Relaxed structures from a DFT study of a Ge dangling bond (backed by three Ge) near the interface of GeO2 on Ge(001)

They can include metastable forms and reference structures, such as a clean host or a free molecule. Learned potentials proposed many of the starting structures, and made any amorphous part.

A reaction's end (Ge124H6O63), relaxed in r2SCAN:
193
Lattice="11.3532 0 0 0 11.3532 0 0.4811 -0.3806 28.5721" pbc="T T T"
O 5.007 4.827 0.108
H 4.356 9.279 0.06
O 5.787 0.569 0.582
O 3.161 2.824 0.821
O 8.576 8.226 0.787
H 11.145 5.423 1.018
Ge 7.21 1.366 1.31
Ge 2.031 7.435 1.282
Ge 9.759 9.471 1.309
Ge 1.969 1.647 1.44
Ge 4.28 4.026 1.512
Ge 10.182 4.354 1.53
Ge 3.865 9.166 1.485
Ge 7.451 7.109 1.659
Ge 8.602 11.187 2.648
Ge 2.943 5.632 2.745
Ge 0.194 8.395 2.653
Ge 3.054 11.176 2.704
Ge 0.18 2.746 2.757
Ge 5.916 2.786 2.829
Ge 5.734 8.352 2.859
Ge 8.743 5.592 3.025
Ge 10.07 1.259 4.088
Ge 1.523 9.876 4.147
Ge 4.49 1.253 4.157
Ge 1.553 4.195 4.193
Ge 7.188 9.857 4.171
Ge 7.26 4.165 4.316
Ge 4.396 6.904 4.276
Ge 10.218 7.043 4.265
Ge 3.023 2.722 5.533
Ge 8.709 2.685 5.601
Ge 2.961 8.419 5.58
Ge 8.679 8.455 5.569
Ge 0.113 11.252 5.589
Ge 5.813 5.541 5.712
Ge 0.202 5.581 5.685
Ge 5.854 11.252 5.66
Ge 1.57 1.329 6.967
Ge 10.103 4.134 7.031
Ge 7.272 7.024 7.01
Ge 4.401 9.818 7.017
Ge 10.068 9.843 7.045
Ge 7.287 1.306 7.06
Ge 4.397 4.098 7.068
Ge 1.608 7.001 7.076
Ge 2.978 -0.095 8.396
Ge 0.183 2.729 8.44
Ge 8.67 5.578 8.41
Ge 0.145 8.407 8.45
Ge 5.841 8.415 8.442
Ge 8.679 -0.103 8.495
Ge 5.848 2.708 8.465
Ge 3.011 5.561 8.484
Ge 4.393 1.294 9.848
Ge 7.264 4.174 9.84
Ge 1.589 9.833 9.833
Ge 10.128 1.318 9.883
Ge 1.578 4.137 9.895
Ge 4.451 6.985 9.882
Ge 10.073 6.976 9.862
Ge 7.239 9.828 9.896
Ge 8.704 2.787 11.246
Ge 0.198 -0.128 11.276
Ge 5.774 -0.118 11.285
Ge 3.017 2.715 11.304
Ge 5.851 5.548 11.296
Ge 11.493 5.564 11.282
Ge 3.019 8.435 11.26
Ge 8.662 8.39 11.299
Ge 7.201 1.393 12.574
Ge 1.587 7.006 12.637
Ge 1.626 1.253 12.72
Ge 4.423 4.151 12.737
Ge 10.102 4.158 12.744
Ge 7.236 6.969 12.727
Ge 10.13 9.808 12.681
Ge 4.383 9.831 12.771
Ge 8.626 -0.037 13.883
Ge 5.852 2.722 14.146
Ge 11.568 2.681 14.084
Ge 2.965 5.601 14.083
Ge 5.782 8.365 14.15
Ge 11.584 8.384 14.127
Ge 8.68 5.601 14.162
Ge 2.992 -0.12 14.277
Ge 7.319 9.857 15.311
Ge 10.063 1.241 15.37
Ge 1.629 4.114 15.489
Ge 7.262 4.165 15.569
Ge 4.272 7.015 15.62
Ge 10.183 6.96 15.566
Ge 4.524 1.262 15.655
Ge 1.557 9.771 15.73
Ge 9.168 8.94 16.574
Ge 10.888 10.762 16.726
Ge 8.949 2.876 16.782
Ge 3.336 3.033 16.918
Ge 11.358 5.259 16.892
Ge 5.639 5.456 16.885
Ge 6.032 11.124 16.898
O 10.109 4.081 17.32
Ge 2.954 8.395 17.286
O 4.491 4.25 17.529
H 6.918 0.617 17.81
H 0.593 5.628 18.234
O 6.381 6.439 18.176
O 8.406 8.823 18.185
O 8.464 2.15 18.331
O 10.797 0.156 18.351
O 2.516 2.467 18.386
Ge 4.71 9.719 18.386
O 2.103 7.426 18.587
O 3.961 11.084 19.239
O 10.685 7.49 19.341
O 6.741 3.902 19.554
O 5.515 8.745 19.645
Ge 6.36 7.216 19.748
Ge 9.202 8.39 19.677
O 1.111 9.738 19.679
Ge 8.248 3.018 19.823
Ge 0.966 8 19.805
Ge 11.076 10.787 19.908
Ge 2.608 2.957 20.059
O 9.633 4.01 20.179
O 3.846 4.161 20.293
O 1.123 3.763 20.464
O 7.963 7.453 20.455
O 9.721 9.839 20.524
Ge 5.508 4.404 20.714
Ge 3.973 0.225 20.902
O 5.637 6.133 20.933
O 11.497 0.73 20.961
O 2.86 1.553 21.062
O 8.043 1.909 21.156
O 5.601 0.698 21.328
Ge 10.959 3.895 21.308
O 1.256 7.586 21.479
O 3.505 10.219 21.881
Ge 6.574 1.912 22.11
O 10.89 5.429 22.094
O 5.885 3.525 22.182
Ge 11.231 1.091 22.649
O 10.691 2.747 22.589
O 5.694 8.413 22.58
Ge 0.431 6.733 22.782
O 10.045 -0.013 23.239
Ge 4.425 9.497 23.171
O 3.401 2.825 23.596
O 10.455 7.568 23.613
O 1.279 0.968 23.691
O 6.987 1.523 23.743
O 7.713 6.428 23.709
Ge 6.123 7.181 23.78
O 1.71 6.253 23.883
H 3.921 3.537 23.99
O 4.679 6.145 23.965
O 3.227 8.63 24.1
O 5.023 10.829 24.137
Ge 3.19 6.941 24.548
Ge 6.559 0.097 24.646
Ge 2.1 2.227 24.588
Ge 9.249 6.734 24.608
O 7.922 10.351 24.627
Ge 9.522 -0.28 24.894
O 0.995 3.544 24.88
O 10.052 5.255 25.101
O 6.034 8.242 25.186
O 10.483 9.784 25.552
H 9.502 0.974 25.742
O 2.806 1.512 26.018
Ge 11.244 4.313 25.976
O 8.746 7.637 26.037
O 6.412 0.677 26.292
O 3.089 6.715 26.281
Ge 7.102 8.018 26.538
O 1.705 10.18 26.478
O 10.383 3.01 26.787
O 11.803 7.726 26.904
Ge 11.525 9.445 26.884
Ge 2.656 0.148 27.08
O 0.865 5.104 27.207
O 6.398 6.61 27.287
Ge 1.737 6.632 27.422
O 6.919 9.461 27.511
O 4.196 10.765 27.472
O 8.122 4.354 27.649
Ge 5.936 10.936 27.557
Ge 9.359 3.225 28.208
Ge 6.952 5.41 28.441
O 10.805 9.918 28.413
O 1.776 0.65 28.506
O 8.604 1.652 28.511

A reaction's end (Ge124H6O63), relaxed in r2SCAN:
193
Lattice="11.3532 0 0 0 11.3532 0 0.4811 -0.3806 28.5721" pbc="T T T"
O 5.007 4.821 0.104
H 4.355 9.273 0.059
O 5.785 0.559 0.588
O 3.16 2.821 0.816
O 8.572 8.223 0.782
H 11.141 5.42 1.013
Ge 7.209 1.364 1.312
Ge 2.027 7.433 1.28
Ge 9.756 9.468 1.306
Ge 1.967 1.646 1.44
Ge 4.278 4.022 1.51
Ge 10.18 4.352 1.529
Ge 3.862 9.164 1.485
Ge 7.448 7.108 1.659
Ge 8.602 11.185 2.647
Ge 2.941 5.629 2.743
Ge 0.191 8.393 2.652
Ge 3.051 11.174 2.703
Ge 0.179 2.745 2.757
Ge 5.913 2.784 2.829
Ge 5.732 8.351 2.859
Ge 8.74 5.591 3.024
Ge 10.069 1.257 4.088
Ge 1.521 9.875 4.146
Ge 4.488 1.251 4.158
Ge 1.55 4.194 4.194
Ge 7.186 9.856 4.172
Ge 7.258 4.164 4.315
Ge 4.394 6.902 4.276
Ge 10.215 7.042 4.265
Ge 3.021 2.722 5.534
Ge 8.707 2.684 5.6
Ge 2.959 8.418 5.579
Ge 8.677 8.454 5.57
Ge 0.112 11.251 5.59
Ge 5.812 5.54 5.712
Ge 0.2 5.58 5.687
Ge 5.853 11.252 5.661
Ge 1.569 1.329 6.969
Ge 10.101 4.132 7.032
Ge 7.27 7.022 7.012
Ge 4.399 9.817 7.019
Ge 10.067 9.842 7.046
Ge 7.286 1.306 7.061
Ge 4.396 4.098 7.069
Ge 1.607 7.003 7.075
Ge 2.976 -0.096 8.399
Ge 0.18 2.728 8.442
Ge 8.668 5.576 8.412
Ge 5.84 8.414 8.445
Ge 8.679 -0.103 8.496
Ge 5.848 2.71 8.467
Ge 3.012 5.564 8.484
Ge 0.147 8.409 8.451
Ge 4.393 1.294 9.849
Ge 7.26 4.177 9.846
Ge 1.588 9.834 9.84
Ge 10.128 1.315 9.887
Ge 1.578 4.14 9.891
Ge 4.449 6.987 9.889
Ge 10.074 6.975 9.858
Ge 7.237 9.83 9.896
Ge 8.698 2.782 11.245
Ge 0.198 -0.128 11.288
Ge 5.771 -0.12 11.289
Ge 3.016 2.719 11.299
Ge 5.849 5.553 11.308
Ge 11.498 5.569 11.28
Ge 3.022 8.441 11.269
Ge 8.665 8.39 11.292
Ge 7.201 1.389 12.578
Ge 1.588 7.01 12.645
Ge 1.643 1.251 12.722
Ge 4.417 4.149 12.742
Ge 10.103 4.157 12.731
Ge 7.231 6.992 12.73
Ge 10.126 9.799 12.687
Ge 4.383 9.836 12.787
Ge 8.595 -0.073 13.887
Ge 5.823 2.693 14.148
Ge 11.581 2.689 14.068
Ge 2.963 5.604 14.093
Ge 8.689 5.615 14.138
Ge 11.589 8.386 14.142
Ge 5.798 8.395 14.178
Ge 3.019 -0.096 14.303
Ge 10.088 1.2 15.323
Ge 7.251 9.931 15.397
Ge 1.634 4.105 15.501
Ge 7.219 4.2 15.513
Ge 4.261 7.045 15.617
Ge 10.173 6.958 15.573
Ge 4.6 1.206 15.729
Ge 1.577 9.781 15.736
Ge 8.963 2.913 16.623
Ge 9.135 8.943 16.555
Ge 10.886 10.739 16.729
Ge 3.365 3.009 16.898
Ge 11.345 5.245 16.897
Ge 5.621 5.477 16.877
Ge 6.315 0.033 17.124
O 10.094 4.037 17.328
Ge 3.017 8.463 17.298
O 4.504 4.245 17.524
H 7.754 1.439 18.172
O 6.415 6.401 18.182
O 8.418 8.821 18.191
O 8.449 2.156 18.337
H 0.548 5.607 18.256
Ge 4.843 9.813 18.333
O 10.733 0.149 18.352
O 2.518 2.471 18.372
O 2.14 7.48 18.589
O 3.931 11.06 19.233
O 10.714 7.51 19.339
O 6.758 3.9 19.559
O 5.529 8.75 19.619
Ge 6.376 7.233 19.727
Ge 9.218 8.387 19.676
O 1.108 9.778 19.698
Ge 0.994 8.035 19.799
Ge 8.243 3.055 19.917
Ge 11.054 10.799 19.913
Ge 2.621 2.945 20.042
O 9.69 3.953 20.129
O 3.861 4.148 20.286
O 7.983 7.433 20.444
O 1.154 3.778 20.466
O 9.712 9.838 20.539
Ge 5.507 4.424 20.715
Ge 3.95 0.208 20.884
O 5.65 6.145 20.92
O 11.448 0.765 20.952
O 2.848 1.547 21.058
O 8.027 1.888 21.177
O 5.581 0.711 21.304
Ge 10.999 3.902 21.309
O 1.267 7.61 21.477
O 3.49 10.222 21.891
O 10.882 5.455 22.042
Ge 6.534 1.903 22.127
O 5.91 3.542 22.176
O 10.689 2.77 22.591
O 5.687 8.414 22.577
Ge 11.224 1.107 22.651
Ge 0.43 6.747 22.763
O 10.032 0.017 23.25
Ge 4.414 9.492 23.171
O 3.409 2.835 23.602
O 10.449 7.568 23.599
O 1.284 0.979 23.673
O 7.709 6.426 23.699
O 6.958 1.524 23.754
Ge 6.119 7.181 23.774
O 1.704 6.243 23.859
H 3.911 3.556 24
O 4.676 6.141 23.952
O 3.221 8.621 24.102
O 5.016 10.826 24.134
Ge 3.182 6.929 24.537
Ge 2.104 2.228 24.587
Ge 9.246 6.732 24.598
O 7.919 10.352 24.621
Ge 6.549 0.086 24.657
Ge 9.516 -0.276 24.903
O 0.994 3.541 24.878
O 10.055 5.249 25.076
O 6.034 8.238 25.182
O 10.484 9.784 25.541
H 9.489 0.969 25.764
O 2.811 1.505 26.01
Ge 11.237 4.31 25.971
O 8.745 7.632 26.027
O 6.408 0.669 26.299
O 3.081 6.69 26.267
Ge 7.101 8.011 26.535
O 1.7 10.183 26.47
O 10.373 3.008 26.777
O 0.454 7.723 26.882
Ge 11.524 9.441 26.876
Ge 2.654 0.145 27.079
O 0.852 5.104 27.203
O 6.396 6.602 27.279
Ge 1.733 6.627 27.418
O 6.92 9.455 27.506
O 4.192 10.757 27.468
O 8.123 4.356 27.647
Ge 5.932 10.926 27.566
Ge 9.356 3.223 28.206
Ge 6.949 5.407 28.442
O 10.802 9.91 28.405
O 1.774 0.652 28.502
O 8.595 1.651 28.506

A reaction's end (Ge124H6O63), relaxed in HSE06:
193
Lattice="11.3532 0 0 0 11.3532 0 0.4811 -0.3806 28.5721" pbc="T T T"
O 5.004 4.848 0.146
H 4.327 9.303 0.075
O 5.803 0.553 0.575
O 8.578 8.24 0.82
O 3.156 2.831 0.858
H 11.157 5.432 1.035
Ge 7.203 1.356 1.324
Ge 2.026 7.43 1.295
Ge 9.763 9.478 1.333
Ge 1.966 1.653 1.457
Ge 4.275 4.031 1.533
Ge 10.186 4.365 1.54
Ge 3.853 9.17 1.506
Ge 7.452 7.116 1.666
Ge 0.191 8.392 2.668
Ge 3.042 11.179 2.724
Ge 8.598 11.188 2.666
Ge 0.175 2.749 2.767
Ge 5.909 2.779 2.839
Ge 2.937 5.636 2.761
Ge 5.731 8.353 2.868
Ge 8.738 5.595 3.034
Ge 10.066 1.261 4.098
Ge 4.483 1.253 4.17
Ge 1.546 4.196 4.204
Ge 1.516 9.874 4.16
Ge 7.181 9.857 4.182
Ge 7.256 4.163 4.321
Ge 4.391 6.907 4.286
Ge 10.213 7.043 4.276
Ge 3.017 2.724 5.54
Ge 8.705 2.687 5.607
Ge 2.956 8.421 5.587
Ge 8.673 8.456 5.575
Ge 0.106 11.252 5.598
Ge 5.809 5.54 5.716
Ge 0.197 5.581 5.694
Ge 5.849 11.253 5.669
Ge 1.565 1.33 6.97
Ge 10.098 4.135 7.037
Ge 7.268 7.023 7.012
Ge 4.396 9.818 7.023
Ge 7.283 1.308 7.064
Ge 4.391 4.098 7.072
Ge 1.603 7.003 7.08
Ge 10.061 9.843 7.051
Ge 2.972 -0.093 8.398
Ge 0.178 2.728 8.442
Ge 8.665 5.58 8.412
Ge 5.838 8.414 8.442
Ge 8.674 -0.102 8.499
Ge 5.843 2.709 8.467
Ge 3.006 5.561 8.486
Ge 11.493 8.408 8.451
Ge 4.388 1.296 9.848
Ge 7.259 4.176 9.839
Ge 1.583 9.834 9.831
Ge 10.123 1.319 9.883
Ge 1.573 4.137 9.894
Ge 4.446 6.985 9.88
Ge 10.068 6.977 9.862
Ge 7.234 9.827 9.896
Ge 8.7 2.789 11.242
Ge 0.192 -0.128 11.274
Ge 5.769 -0.119 11.281
Ge 3.012 2.716 11.303
Ge 5.844 5.549 11.293
Ge 11.488 5.564 11.278
Ge 3.015 8.437 11.254
Ge 8.658 8.393 11.298
Ge 7.196 1.395 12.565
Ge 1.584 7.008 12.628
Ge 1.621 1.252 12.714
Ge 4.418 4.153 12.733
Ge 10.098 4.158 12.738
Ge 7.229 6.971 12.72
Ge 10.125 9.81 12.68
Ge 4.376 9.832 12.765
Ge 8.62 -0.032 13.878
Ge 5.847 2.72 14.134
Ge 11.564 2.682 14.074
Ge 2.959 5.605 14.078
Ge 8.674 5.601 14.149
Ge 5.776 8.367 14.14
Ge 11.583 8.386 14.115
Ge 2.985 -0.121 14.267
Ge 7.31 9.862 15.301
Ge 10.056 1.249 15.363
Ge 1.621 4.115 15.479
Ge 10.179 6.963 15.544
Ge 4.516 1.262 15.638
Ge 7.256 4.165 15.551
Ge 4.268 7.021 15.611
Ge 1.552 9.77 15.718
Ge 9.169 8.945 16.549
Ge 10.887 10.766 16.711
Ge 8.941 2.884 16.775
Ge 6.022 -0.224 16.889
Ge 3.331 3.031 16.899
Ge 11.346 5.263 16.873
Ge 5.636 5.453 16.865
O 10.09 4.099 17.293
Ge 2.949 8.398 17.274
O 4.491 4.244 17.488
H 6.911 0.629 17.792
H 0.592 5.64 18.207
O 6.387 6.415 18.158
O 8.424 8.812 18.16
O 10.814 0.137 18.341
O 8.453 2.163 18.32
O 2.534 2.462 18.371
Ge 4.704 9.721 18.378
O 2.097 7.428 18.565
O 10.684 7.486 19.331
O 3.972 11.067 19.258
O 6.752 3.906 19.561
O 5.521 8.724 19.598
Ge 6.364 7.205 19.718
Ge 9.204 8.385 19.654
O 1.105 9.715 19.668
Ge 8.25 3.018 19.817
Ge 0.963 7.984 19.788
Ge 11.085 10.773 19.897
Ge 2.618 2.95 20.041
O 9.643 3.987 20.178
O 3.859 4.147 20.267
O 1.126 3.736 20.442
O 7.962 7.452 20.42
O 9.724 9.832 20.491
Ge 5.51 4.406 20.703
Ge 3.986 0.223 20.911
O 5.635 6.131 20.901
O 11.531 0.686 20.966
O 2.889 1.56 21.049
O 8.033 1.914 21.147
O 5.603 0.708 21.342
Ge 10.973 3.874 21.295
O 1.236 7.566 21.458
O 3.526 10.23 21.903
Ge 6.576 1.923 22.109
O 10.923 5.393 22.099
O 5.887 3.53 22.165
Ge 11.273 1.072 22.644
O 10.71 2.714 22.559
O 5.686 8.4 22.587
Ge 0.432 6.72 22.771
Ge 4.439 9.496 23.186
O 10.117 -0.042 23.259
O 3.41 2.874 23.638
O 10.448 7.532 23.603
O 1.322 0.997 23.679
O 6.978 1.543 23.742
O 7.705 6.415 23.703
Ge 6.119 7.167 23.774
O 1.718 6.273 23.866
H 3.925 3.581 24.037
O 4.674 6.144 23.971
O 3.25 8.627 24.118
O 5.058 10.817 24.142
Ge 6.576 0.117 24.648
Ge 2.111 2.248 24.604
Ge 9.238 6.713 24.598
Ge 3.19 6.941 24.551
O 7.942 10.387 24.615
Ge 9.547 -0.278 24.896
O 0.98 3.534 24.906
O 10.04 5.247 25.116
O 6.043 8.22 25.176
O 10.457 9.786 25.613
H 9.537 0.995 25.718
O 2.805 1.53 26.032
Ge 11.231 4.31 25.99
O 8.729 7.618 26.017
O 6.422 0.67 26.296
O 3.072 6.699 26.278
Ge 7.097 8.006 26.53
O 1.684 10.228 26.478
O 10.371 3.018 26.808
O 0.483 7.756 26.948
Ge 11.534 9.464 26.914
Ge 2.662 0.166 27.088
O 0.841 5.121 27.21
O 6.407 6.606 27.293
Ge 1.739 6.626 27.433
O 6.895 9.449 27.49
O 4.199 10.779 27.463
Ge 5.937 10.932 27.554
O 8.106 4.336 27.69
Ge 9.355 3.223 28.229
O 1.796 0.659 28.519
Ge 6.947 5.413 28.452
O 10.837 9.92 28.453
O 8.621 1.654 28.557

A reaction's end (Ge124H6O63), relaxed in HSE06:
193
Lattice="11.3532 0 0 0 11.3532 0 0.4811 -0.3806 28.5721" pbc="T T T"
O 5.001 4.843 0.141
H 4.327 9.297 0.074
O 5.801 0.544 0.581
O 8.574 8.238 0.814
O 3.155 2.828 0.853
H 11.155 5.425 1.028
Ge 7.201 1.354 1.326
Ge 2.023 7.429 1.294
Ge 9.759 9.475 1.329
Ge 1.964 1.651 1.457
Ge 4.273 4.028 1.53
Ge 10.184 4.361 1.54
Ge 3.852 9.168 1.505
Ge 7.449 7.115 1.665
Ge 0.187 8.39 2.666
Ge 3.04 11.177 2.723
Ge 8.597 11.186 2.665
Ge 0.173 2.747 2.768
Ge 5.905 2.778 2.839
Ge 2.935 5.633 2.76
Ge 5.728 8.351 2.868
Ge 8.735 5.593 3.031
Ge 10.064 1.259 4.098
Ge 4.48 1.251 4.171
Ge 1.544 4.195 4.205
Ge 1.513 9.872 4.158
Ge 7.179 9.856 4.183
Ge 7.253 4.161 4.319
Ge 4.389 6.905 4.285
Ge 10.21 7.041 4.275
Ge 3.014 2.723 5.541
Ge 8.702 2.685 5.606
Ge 2.954 8.42 5.586
Ge 8.67 8.454 5.576
Ge 0.104 11.25 5.598
Ge 5.807 5.539 5.715
Ge 0.194 5.58 5.695
Ge 5.846 11.252 5.67
Ge 1.563 1.329 6.972
Ge 10.094 4.132 7.037
Ge 7.264 7.021 7.013
Ge 4.393 9.817 7.025
Ge 7.281 1.308 7.065
Ge 4.389 4.098 7.072
Ge 1.602 7.003 7.08
Ge 10.059 9.842 7.051
Ge 2.969 -0.095 8.401
Ge 0.174 2.727 8.443
Ge 8.662 5.577 8.413
Ge 5.835 8.412 8.445
Ge 8.672 -0.103 8.499
Ge 5.841 2.71 8.468
Ge 3.005 5.563 8.485
Ge 11.493 8.409 8.452
Ge 4.387 1.295 9.848
Ge 7.253 4.177 9.844
Ge 1.581 9.834 9.838
Ge 10.122 1.315 9.887
Ge 1.572 4.139 9.89
Ge 4.443 6.986 9.886
Ge 10.067 6.976 9.858
Ge 7.231 9.829 9.896
Ge 8.693 2.783 11.24
Ge 0.19 -0.129 11.285
Ge 5.764 -0.121 11.285
Ge 3.009 2.719 11.297
Ge 5.841 5.551 11.303
Ge 11.492 5.569 11.276
Ge 3.017 8.441 11.262
Ge 8.659 8.392 11.29
Ge 7.195 1.389 12.568
Ge 1.584 7.01 12.636
Ge 1.636 1.249 12.716
Ge 4.41 4.149 12.737
Ge 10.098 4.157 12.725
Ge 7.222 6.992 12.721
Ge 10.12 9.8 12.685
Ge 4.374 9.836 12.78
Ge 8.588 -0.071 13.881
Ge 5.815 2.688 14.135
Ge 11.575 2.69 14.059
Ge 2.956 5.606 14.087
Ge 8.681 5.615 14.124
Ge 11.586 8.387 14.13
Ge 5.79 8.394 14.166
Ge 3.01 -0.098 14.293
Ge 10.079 1.206 15.315
Ge 7.24 9.932 15.384
Ge 1.626 4.105 15.491
Ge 7.21 4.198 15.493
Ge 4.256 7.049 15.607
Ge 10.167 6.962 15.55
Ge 4.59 1.203 15.712
Ge 1.571 9.779 15.723
Ge 9.134 8.949 16.529
Ge 8.954 2.921 16.613
Ge 10.883 10.743 16.713
Ge 3.359 3.006 16.88
Ge 11.333 5.25 16.877
Ge 5.617 5.474 16.857
Ge 6.305 0.035 17.111
O 10.076 4.056 17.304
Ge 3.01 8.464 17.287
O 4.503 4.238 17.483
H 7.758 1.451 18.168
H 0.544 5.621 18.231
O 6.416 6.378 18.163
O 8.435 8.81 18.164
O 10.755 0.132 18.342
O 8.441 2.168 18.328
Ge 4.834 9.814 18.322
O 2.532 2.468 18.359
O 2.132 7.478 18.566
O 10.713 7.504 19.328
O 3.946 11.047 19.252
O 6.774 3.906 19.566
O 5.537 8.731 19.57
Ge 6.381 7.222 19.695
Ge 9.22 8.382 19.651
O 1.103 9.752 19.685
Ge 0.991 8.016 19.782
Ge 8.251 3.056 19.911
Ge 11.067 10.784 19.9
Ge 2.634 2.942 20.023
O 9.703 3.934 20.129
O 3.878 4.136 20.255
O 7.983 7.432 20.408
O 1.162 3.756 20.451
O 9.717 9.831 20.504
Ge 5.512 4.426 20.702
Ge 3.969 0.209 20.892
O 5.651 6.144 20.887
O 11.489 0.72 20.957
O 2.885 1.559 21.046
O 8.021 1.897 21.168
O 5.589 0.717 21.318
Ge 11.015 3.883 21.298
O 1.246 7.59 21.457
O 3.514 10.236 21.912
Ge 6.54 1.915 22.125
O 10.911 5.422 22.052
O 5.911 3.545 22.157
Ge 11.27 1.088 22.645
O 10.71 2.737 22.56
O 5.68 8.402 22.585
Ge 0.431 6.736 22.754
Ge 4.429 9.493 23.185
O 10.106 -0.012 23.267
O 3.418 2.887 23.648
O 10.444 7.534 23.592
O 1.328 1.008 23.662
O 7.702 6.415 23.695
O 6.95 1.544 23.753
O 1.714 6.263 23.844
Ge 6.115 7.168 23.77
O 4.671 6.142 23.96
H 3.921 3.597 24.057
O 3.244 8.621 24.118
O 5.052 10.814 24.14
Ge 3.183 6.931 24.541
Ge 2.114 2.251 24.604
Ge 9.236 6.713 24.591
O 7.94 10.39 24.607
Ge 6.567 0.107 24.659
Ge 9.542 -0.274 24.904
O 0.976 3.531 24.903
O 10.042 5.244 25.095
O 6.042 8.218 25.173
O 10.459 9.785 25.6
H 9.524 0.989 25.74
O 2.804 1.526 26.029
Ge 11.224 4.309 25.986
O 8.728 7.616 26.009
O 6.419 0.662 26.304
O 3.065 6.68 26.265
Ge 7.096 8 26.529
O 1.679 10.231 26.472
O 10.361 3.018 26.801
O 0.486 7.754 26.928
Ge 11.532 9.46 26.907
Ge 2.658 0.164 27.089
O 0.832 5.121 27.205
O 6.405 6.598 27.286
Ge 1.736 6.623 27.429
O 6.896 9.444 27.486
O 4.195 10.774 27.459
Ge 5.932 10.923 27.562
O 8.105 4.337 27.688
Ge 9.351 3.221 28.228
O 10.831 9.913 28.444
O 1.793 0.659 28.517
Ge 6.943 5.41 28.452
O 8.612 1.652 28.552
